First-principles data

Task: estimate the a dielectric-dependent hybrid + spin-orbit coupling result for PbSnO3/CaSnO3, pseudomorphic on SrSnO3(001) (remark: this method failed a lab check: barrier for electrons).
Answer: conduction band offset of CaSnO3 with respect to PbSnO3 0.224 eV

Q: What does a dielectric-dependent hybrid + spin-orbit coupling give for LaGaO3/LaY0.25Al0.75O3, pseudomorphic on LaGaO3(001) (remark: this method failed a lab check: barrier for electrons)?
A: The conduction band offset of LaY0.25Al0.75O3 with respect to LaGaO3 is 0.573 eV.